{"formula": "orthorhombic MoNi5", "sg": "Cmmm", "xc": "vdW-DF-C09", "mean density of states in a window of roughly ±0.2 eV centred on EF [states/eV per atom]": 0.932}
{"formula": "monoclinic ordered Cs0.5Rb0.5AuTeSe2", "sg": "C2", "case": "+1% [100] uniaxial strain, lateral dimensions fixed", "xc": "r2SCAN", "ΔE vs. the undeformed cell [meV atom⁻¹]": 0.387, "applied uniaxial stress (σ > 0 for tension) [GPa]": 0.356}
{"formula": "Sc3FeO", "sg": "Pm-3m", "xc": "WC", "mean density of states in a window of roughly ±0.2 eV centred on EF [states/eV per atom]": 1.190, "spin polarization near the Fermi level [%]": 18.05, "largest local magnetic moment (spin contribution) [μB]": 2.371}
{"formula": "tetragonal K2BaS2", "sg": "I4/mmm", "xc": "LDA+SOC", "remark": "doubtful", "electron band mass [mₑ]": 0.57}